Calculated properties

aqueous oxidation of the Si-Si bond of SiH(OSiH3)(SiH3)-SiH3 (a cluster model of silicon's native oxide) by ClO⁻, 3 further explicit waters, etchant at 1 mol/L, a second alternative to the lowest path found, multistep oxidation by LC-ωPBE-D3(BJ)/SMD//B3LYP-D4 (remark: this method missed its lab check; only the oxidant's O transfer was searched, and its Cl transfer may be much faster) → maximum Gibbs energy rise from the reactants or any minimum to a later transition state at 25 °C 66.8 kJ/mol
the aqueous cleavage of the Si-N bond of Si(NHSiH3)2(NH2)-NH2 (a cluster model of silicon nitride) by F⁻ with NH4⁺, 3 further explicit waters, etchant at 1 mol/L, its parts already together, associative path by ωB97M-V/C-PCM//B3LYP-D4 (remark: this method missed its lab check; ωB97M-V's Si-N barriers are far below those from measured etch rates) → maximum Gibbs energy rise from the reactants or any minimum to a later transition state at 25 °C 53.4 kJ/mol, log10 of the per-bond transition state theory rate in s⁻¹ at 25 °C with 1 M preformed etchant complex 3.4
Si-H bond scission in SiH2(NH2)-H by HF2⁻ in aqueous solution, as a model of hydrogen-rich nitride or polysilazane, 3 further explicit waters, etchant at 1 mol/L, an alternative to the lowest path found, associative path by DLPNO-CCSD(T)/CBS//B3LYP-D4 plus ωB97M-V/SMD solvation (remark: this method missed its lab check) → maximum Gibbs energy rise from the reactants or any minimum to a later transition state at 25 °C 77.1 kJ/mol
aqueous-phase oxidation of Si(OH)2-Si at its Si-Si bond (edge site, H-passivated Si10 cluster, (100) model) by H2O2 with HCl, 3 further explicit waters, etchant at 1 mol/L, its parts already together, an alternative to the lowest path found, multistep oxidation by r²SCAN-D4/SMD//B3LYP-D4 (remark: this method missed its lab check) → maximum Gibbs energy rise from the reactants or any minimum to a later transition state at 25 °C 57.0 kJ/mol
oxidation of the Si-Si linkage in Si(OH)3-SiH2F (a molecular model of silicon) in aqueous media with H2O2 as the oxidant, 3 further explicit waters, etchant at 1 mol/L, multistep oxidation by PBE0-D3(BJ)/SMD//B3LYP-D4 (remark: this method missed its lab check) → maximum Gibbs energy rise from the reactants or any minimum to a later transition state at 25 °C 57.2 kJ/mol, log10 of the Eyring rate constant per bond (s⁻¹) at 25 °C and 1 M etchant 2.8
H3O⁺-mediated Si–C bond hydrolysis in Si(OH)3–CH3 (low-k SiCOH cluster model) in aqueous solution, 2 further explicit waters, etchant at 1 mol/L, dissociative path by DLPNO-CCSD(T)/CBS//B3LYP-D4 plus ωB97M-V/SMD solvation (remark: this method missed its lab check; probably too high, as the hydronium must stay beside the bond) → maximum Gibbs energy rise from the reactants or any minimum to a later transition state at 25 °C 170.8 kJ/mol, log10 of the Eyring rate constant per bond (s⁻¹) at 25 °C and 1 M etchant -17.1
Si nitride Si-N scission by H3PO4 (SiF3-N(SiH3)2 cluster, aqueous phase), 4 further explicit waters, etchant at 1 mol/L, associative path by ωB97M-V/C-PCM//B3LYP-D4 (remark: this method missed its lab check; ωB97M-V's Si-N barriers are far below those from measured etch rates) → maximum Gibbs energy rise from the reactants or any minimum to a later transition state at 25 °C 42.7 kJ/mol, log10 of the Eyring rate constant per bond (s⁻¹) at 25 °C and 1 M etchant 5.3
aqueous cleavage of the Si-P bond of Si(OH)3-PH2 (a cluster model of phosphorus-doped silicon) by F⁻, 3 further explicit waters, etchant at 1 mol/L, associative path by ωB97M-V/SMD//B3LYP-D4 (remark: this method missed its lab check) → maximum Gibbs energy rise from the reactants or any minimum to a later transition state at 25 °C 34.0 kJ/mol, log10 of the Eyring rate constant per bond (s⁻¹) at 25 °C and 1 M etchant 6.8, log10 k_Eyring (second order, per bond, k in L mol⁻¹ s⁻¹, dilute limit, 25 °C) 6.8
the aqueous cleavage of the Si-N bond of Si(OH)3-NHSiH3 (a cluster model of silicon nitride) by F⁻, 2 further explicit waters, etchant at 1 mol/L, an alternative to the lowest path found, associative path by r²SCAN-D4/SMD//B3LYP-D4 (remark: this method missed its lab check; ωB97M-V's Si-N barriers are far below those from measured etch rates) → maximum Gibbs energy rise from the reactants or any minimum to a later transition state at 25 °C 50.5 kJ/mol
aqueous cleavage of the Si-As bond of SiH2(OH)-AsH2 (a cluster model of arsenic-doped silicon) by water (helped by H3PO4), 3 further explicit waters, etchant at 1 mol/L, direct path with no adduct by ωB97M-V/SMD//B3LYP-D4 (remark: this method missed its lab check) → maximum Gibbs energy rise from the reactants or any minimum to a later transition state at 25 °C 83.4 kJ/mol, log10 of the Eyring rate constant per bond (s⁻¹) at 25 °C and 1 M etchant -1.8, log10 k_Eyring (second order, per bond, k in L mol⁻¹ s⁻¹, dilute limit, 25 °C) -1.8
aqueous-phase ClO⁻ oxidation of the Si-H bond, with Si(OSiH3)(SiH3)2-H as a cluster model of the native oxide of silicon, 3 further explicit waters, etchant at 1 mol/L, multistep oxidation by r²SCAN-D4/SMD//B3LYP-D4 (remark: this method missed its lab check; only the oxidant's O transfer was searched, and its Cl transfer may be much faster) → maximum Gibbs energy rise from the reactants or any minimum to a later transition state at 25 °C 32.7 kJ/mol, log10 of the Eyring rate constant per bond (s⁻¹) at 25 °C and 1 M etchant 7.1
cleavage of the Si-C bond of Si(OH)3-C6H5 by water in aqueous solution, with Si(OH)3-C6H5 as a cluster model of a low-k film as made or after a plasma, 3 further explicit waters, in pure water, direct path with no adduct by ωB97M-V/SMD//B3LYP-D4 (remark: this method missed its lab check) → maximum Gibbs energy rise from the reactants or any minimum to a later transition state at 25 °C 165.6 kJ/mol, log10 of the Eyring rate constant per bond (s⁻¹) in pure water at 25 °C -16.2
aqueous cleavage of the Si-O bond of Si(SiH3)3-OH (a cluster model of silicon) by water (helped by H3PO4), 3 further explicit waters, etchant at 1 mol/L, direct path with no adduct by r²SCAN-D4/SMD//B3LYP-D4 (remark: this method missed its lab check) → maximum Gibbs energy rise from the reactants or any minimum to a later transition state at 25 °C 76.5 kJ/mol, log10 of the Eyring rate constant per bond (s⁻¹) at 25 °C and 1 M etchant -0.6
the aqueous cleavage of the Zr-O bond of ZrF3-OSi(OH)3 (a cluster model of a silicate of Zr) by HF with H3O⁺, 3 further explicit waters, etchant at 1 mol/L, its parts already together, an alternative to the lowest path found, a path on which the metal first binds the new group by ωB97M-V/SMD//B3LYP-D4 (remark: this method missed its lab check; the metal has fewer neighbors than in many solids, so may react far more easily than its film; the metal may hold too few waters; ωB97M-V's barriers on metals are below measured ones; forms with a further bridge, which can be much lower, were left out) → maximum Gibbs energy rise from the reactants or any minimum to a later transition state at 25 °C 28.2 kJ/mol
aqueous AlCl2(H2O)-AsH2 + HBr reaction (Al–As cleavage, AlAs cluster model), 3 further explicit waters, etchant at 1 mol/L, its parts already together, direct path with no adduct by LC-ωPBE-D3(BJ)/SMD//B3LYP-D4 (remark: this method missed its lab check; another path, with a much lower barrier, may be taken instead; the metal has fewer neighbors than in many solids, so may react far more easily than its film; the metal may hold too few waters; ωB97M-V's barriers on metals are below measured ones) → maximum Gibbs energy rise from the reactants or any minimum to a later transition state at 25 °C 48.0 kJ/mol, log10 of the per-bond transition state theory rate in s⁻¹ at 25 °C with 1 M preformed etchant complex 4.4
F⁻-induced Si–N bond scission in SiF3-N(SiH3)2 (a cluster representing silicon nitride) in water, 6 further explicit waters, etchant at 1 mol/L, associative path by LC-ωPBE-D3(BJ)/SMD//B3LYP-D4 (remark: this method missed its lab check; ωB97M-V's Si-N barriers are far below those from measured etch rates) → maximum Gibbs energy rise from the reactants or any minimum to a later transition state at 25 °C 37.4 kJ/mol, log10 of the Eyring rate constant per bond (s⁻¹) at 25 °C and 1 M etchant 6.2
Si etch reaction in which OH⁻(aq) accompanied by N(CH3)4⁺(aq) cleaves the Si-Si bond of the model cluster Si(SiH3)3-SiH3, 3 further explicit waters, etchant at 1 mol/L, its parts already together, associative path by LC-ωPBE-D3(BJ)/SMD//B3LYP-D4 (remark: this method missed its lab check) → maximum Gibbs energy rise from the reactants or any minimum to a later transition state at 25 °C 77.9 kJ/mol, log10 of the per-bond transition state theory rate in s⁻¹ at 25 °C with 1 M preformed etchant complex -0.9
H3PO4/H3O⁺ etching step on Si(OH)2-O in the Si(OH)2O(SiH2O)3 ring model of SiO2, cleaving its Si-O bond in water, 3 further explicit waters, etchant at 1 mol/L, its parts already together, associative path by LC-ωPBE-D3(BJ)/SMD//B3LYP-D4 (remark: this method missed its lab check) → maximum Gibbs energy rise from the reactants or any minimum to a later transition state at 25 °C 63.4 kJ/mol, log10 of the per-bond transition state theory rate in s⁻¹ at 25 °C with 1 M preformed etchant complex 1.7
the aqueous cleavage of the Si-H bond of SiH2(SiH3)-H (a cluster model of silicon) by acid hydrolysis with H3O⁺, 3 further explicit waters, etchant at 1 mol/L, direct path with no adduct by PBE0-D3(BJ)/SMD//B3LYP-D4 (remark: this method missed its lab check; probably too high, as the hydronium must stay beside the bond) → maximum Gibbs energy rise from the reactants or any minimum to a later transition state at 25 °C 127.0 kJ/mol, log10 of the Eyring rate constant per bond (s⁻¹) at 25 °C and 1 M etchant -9.5
aqueous cleavage of the Si-N bond of the silicon oxynitride cluster model Si(OSiH3)3-NHSiH3 by HF with HCl, 3 further explicit waters, etchant at 1 mol/L, its parts already together, associative path by r²SCAN-D4/SMD//B3LYP-D4 (remark: this method missed its lab check; ωB97M-V's Si-N barriers are far below those from measured etch rates) → maximum Gibbs energy rise from the reactants or any minimum to a later transition state at 25 °C 39.4 kJ/mol, log10 of the per-bond transition state theory rate in s⁻¹ at 25 °C with 1 M preformed etchant complex 5.9
NH3-aided breaking of the Si-Si bond by H2O under aqueous conditions in silicon modeled as the cluster SiH(OH)2-SiH3, 3 further explicit waters, etchant at 1 mol/L, an alternative to the lowest path found, associative path by ωB97M-V/C-PCM//B3LYP-D4 (remark: this method missed its lab check) → maximum Gibbs energy rise from the reactants or any minimum to a later transition state at 25 °C 52.6 kJ/mol
the aqueous cleavage of the Si-Si bond of Si(OH)F-Si on an edge of a ten-atom cage cut from silicon and capped with H, as on a (100) face (a cluster model of silicon) by acid hydrolysis with H3O⁺, 3 further explicit waters, etchant at 1 mol/L, an alternative to the lowest path found, direct path with no adduct by PBE0-D3(BJ)/SMD//B3LYP-D4 (remark: this method missed its lab check; probably too high, as the hydronium must stay beside the bond) → maximum Gibbs energy rise from the reactants or any minimum to a later transition state at 25 °C 126.9 kJ/mol
aqueous Si(OH)2F-OSi(OH)3 + H3PO4 reaction (Si–O cleavage, SiO2 cluster model), 4 further explicit waters, etchant at 1 mol/L, an alternative to the lowest path found, associative path by r²SCAN-D4/SMD//B3LYP-D4 (remark: this method missed its lab check) → maximum Gibbs energy rise from the reactants or any minimum to a later transition state at 25 °C 54.9 kJ/mol
aqueous Zr–N bond cleavage by HF and H3O⁺ in the ZrF3-NHZr(OH)3 cluster model of an oxidized zirconium nitride surface, 3 further explicit waters, etchant at 1 mol/L, its parts already together, a path on which the metal first binds the new group by ωB97M-V/SMD//B3LYP-D4 (remark: this method missed its lab check; the metal has fewer neighbors than in many solids, so may react far more easily than its film; the metal may hold too few waters; ωB97M-V's barriers on metals are below measured ones; forms with a further bridge, which can be much lower, were left out) → maximum Gibbs energy rise from the reactants or any minimum to a later transition state at 25 °C 46.4 kJ/mol, log10 of the per-bond transition state theory rate in s⁻¹ at 25 °C with 1 M preformed etchant complex 4.7
the aqueous oxidation of the Si-Si bond of Si(OH)3-Si(SiH3)2GeH3 (a cluster model of SiGe) by H2O2, 3 further explicit waters, etchant at 1 mol/L, an alternative to the lowest path found, multistep oxidation by LC-ωPBE-D3(BJ)/SMD//B3LYP-D4 (remark: this method missed its lab check) → maximum Gibbs energy rise from the reactants or any minimum to a later transition state at 25 °C 132.0 kJ/mol
the aqueous cleavage of the B-O bond of B(OH)F-OSi(OH)3 (a cluster model of borosilicate glass) by HO2⁻ (keeping its O-O bond), 3 further explicit waters, etchant at 1 mol/L, an alternative to the lowest path found, associative path by ωB97M-V/C-PCM//B3LYP-D4 (remark: this method missed its lab check) → maximum Gibbs energy rise from the reactants or any minimum to a later transition state at 25 °C 85.4 kJ/mol
reaction of SiF3–NHSi(CH3)3 (model compound for SiCN) with HF and the H3O⁺ ion that cleaves the Si–N linkage in water, 3 further explicit waters, etchant at 1 mol/L, its parts already together, an alternative to the lowest path found, associative path by ωB97M-V/SMD//B3LYP-D4 (remark: this method missed its lab check; rough, as a constrained structure stands in for a saddle; ωB97M-V's Si-N barriers are far below those from measured etch rates) → maximum Gibbs energy rise from the reactants or any minimum to a later transition state at 25 °C 82.4 kJ/mol
aqueous-phase acidic hydrolysis of the silicon–nitrogen bond by H3O⁺ in silicon nitride modeled as the SiF3-NHSiH3 cluster, 6 further explicit waters, etchant at 1 mol/L, associative path by PBE0-D3(BJ)/SMD//B3LYP-D4 (remark: this method missed its lab check; ωB97M-V's Si-N barriers are far below those from measured etch rates) → maximum Gibbs energy rise from the reactants or any minimum to a later transition state at 25 °C 38.6 kJ/mol, log10 of the Eyring rate constant per bond (s⁻¹) at 25 °C and 1 M etchant 6.0
aqueous reaction in which the ClO⁻ anion oxidizes the silicon–germanium bond of the SiGe model cluster Si(OH)3-GeH3, 3 further explicit waters, etchant at 1 mol/L, one-step oxidation by ωB97M-V/SMD//B3LYP-D4 (remark: this method missed its lab check; only the oxidant's O transfer was searched, and its Cl transfer may be much faster; ωB97M-V's barriers for Ge and SiGe are far above those from measured etch rates) → maximum Gibbs energy rise from the reactants or any minimum to a later transition state at 25 °C 36.1 kJ/mol, log10 of the Eyring rate constant per bond (s⁻¹) at 25 °C and 1 M etchant 6.5, log10 k_Eyring (second order, per bond, k in L mol⁻¹ s⁻¹, dilute limit, 25 °C) 6.5
H3O⁺-mediated Si–C bond hydrolysis in Si(CH3)(OH)2–CH3 (low-k SiCOH cluster model) in aqueous solution, 3 further explicit waters, etchant at 1 mol/L, an alternative to the lowest path found, direct path with no adduct by ωB97M-V/SMD//B3LYP-D4 (remark: this method missed its lab check; probably too high, as the hydronium must stay beside the bond) → maximum Gibbs energy rise from the reactants or any minimum to a later transition state at 25 °C 174.5 kJ/mol
Si-Si bond oxidation of SiH(OSiH3)(SiH3)-SiH3 (cluster model of silicon's native oxide) by H2O2 with HCl in aqueous solution, 3 further explicit waters, etchant at 1 mol/L, its parts already together, one-step oxidation by ωB97M-V/C-PCM//B3LYP-D4 (remark: this method missed its lab check) → maximum Gibbs energy rise from the reactants or any minimum to a later transition state at 25 °C 119.1 kJ/mol, log10 of the per-bond transition state theory rate in s⁻¹ at 25 °C with 1 M preformed etchant complex -8.1
aqueous cleavage of the Ge-O bond of GeH(GeH3)2-OH (a cluster model of germanium) by F⁻, 3 further explicit waters, etchant at 1 mol/L, associative path by ωB97M-V/C-PCM//B3LYP-D4 (remark: this method missed its lab check) → maximum Gibbs energy rise from the reactants or any minimum to a later transition state at 25 °C 80.7 kJ/mol, log10 of the Eyring rate constant per bond (s⁻¹) at 25 °C and 1 M etchant -1.4